First-principles data

compound  symmetry  method  remark  ΔE_f [eV/atom]
Ag3PtNiY3  P-62c, no. 190  SevenNet-0 (machine-learned potential)  -  -0.6
TaTiN  P3m1, no. 156  DFT-r2SCAN  -  -1.3
Co4TaHf2Ge2Si2  Imm2, no. 44  r2SCAN+rVV10  doubtful: it includes the strain energy of another functional's geometry  -0.6
InAg2Y3  P4/mmm, no. 123  DFT-HSE06  doubtful: it includes the strain energy of another functional's geometry  -0.4
ordered PbSnSe1.5Te0.5  Amm2, no. 38  r2SCAN+rVV10  -  -0.5
Ga2Mn2Sc2C  C2/m, no. 12  GAM  doubtful: it includes the strain energy of another functional's geometry  0.0
BiIn5  R32, no. 155  PET-MAD-S 1.6 (machine-learned potential)  -  0.0
MnY6As2  P-62m, no. 189  DFT-r2SCAN  -  -0.8